Simulation summary

compound & functional & remark & shortest interatomic distance to Ta at the top of the lowest hopping barrier [Å] & height above the topmost atom of the clean surface at the saddle point of the lowest-barrier hop [Å] & net atomic charge from Bader analysis at the saddle of the easiest hop [e] & absolute Hirshfeld spin moment of the adatom at the saddle point of the easiest hop [μ_B] \\
\hline
a single Co adatom on Ta(110) with W in a quarter of its top layer & r2SCAN+rVV10 & functionals disagree on its spin; the added element's arrangement is assumed & 2.42 & 1.87 & -0.39 & 1.88 \\